According to r2SCAN+rVV10, Ba2MgZrS5 [Cmc21, No. 36] has an electron band mass of 0.66 mₑ.
According to DFT-r2SCAN, BaCa2RhO5 [Immm, No. 71] has an electron band mass of 3.30 mₑ.
At the DFT-r2SCAN level, Cs2RaP2O6 [R-3m, No. 166] shows an electron band mass of 0.60 mₑ.
At the DFT-r2SCAN level, Sr2InTaO6 [I4/m] shows an electron band mass of 0.70 mₑ.
At the r2SCAN+rVV10 level, Cs2MnAuS4 [Amm2, No. 38] shows an electron band mass of 0.73 mₑ.
According to r2SCAN+rVV10, K6H2ICl3 [C2/m] has an electron band mass of 0.87 mₑ.
At the r2SCAN+rVV10 level, Sr6Te5 [C2/m, No. 12] shows an electron band mass of 0.53 mₑ.
According to DFT-r2SCAN, Na3(SeO4)F [P-43m, No. 215] has an electron band mass of 0.58 mₑ.
According to DFT-r2SCAN, ZrNiIrAl [F-43m, No. 216] has an electron band mass of 0.77 mₑ.
At the r2SCAN+U level, SrCo6O11 [P63/mmc, No. 194] shows an electron band mass of 41.00 mₑ.
At the DFT-r2SCAN level, Tl2PbMnO6 [R3, No. 146] shows an electron band mass of 0.72 mₑ.
According to DFT-r2SCAN, K3NaCu2F9 [P-3m1] has an electron band mass of 21.00 mₑ.
At the r2SCAN+rVV10 level, RbNaMgTe2 [I-4m2, No. 119] shows an electron band mass of 0.24 mₑ.
According to DFT-r2SCAN, RbHg2InF8 [P-1, No. 2] has an electron band mass of 0.62 mₑ.
According to DFT-r2SCAN, Rb4PbO3 [Pbca, No. 61] has an electron band mass of 0.93 mₑ.
At the r2SCAN+U+rVV10 level, MnIn5Br8 [R3m, No. 160] shows an electron band mass of 0.69 mₑ.
At the r2SCAN+U level, MnSn2O6 [P42/mnm, No. 136] shows an electron band mass of 0.70 mₑ.
According to r2SCAN+rVV10, IrTe8I5 [P-1, No. 2] has an electron band mass of 0.46 mₑ.
According to r2SCAN+U, Mn2Am3Sb3O14 [R-3m, No. 166] has an electron band mass of 5.50 mₑ.
According to DFT-r2SCAN, K3YSc2S6 [C2/m, No. 12] has an electron band mass of 0.75 mₑ.
At the r2SCAN+rVV10 level, Tl3Mg2PaSe6 [C2/m, No. 12] shows an electron band mass of 46.00 mₑ.
At the r2SCAN+rVV10 level, CsSmCdTe3 [Cmcm, No. 63] shows an electron band mass of 0.58 mₑ.
At the DFT-r2SCAN level, SrAg2TiF8 [P2/m, No. 10] shows an electron band mass of 6.80 mₑ.
At the DFT-r2SCAN level, Li2ZnGe [F-43m] shows an electron band mass of 0.41 mₑ.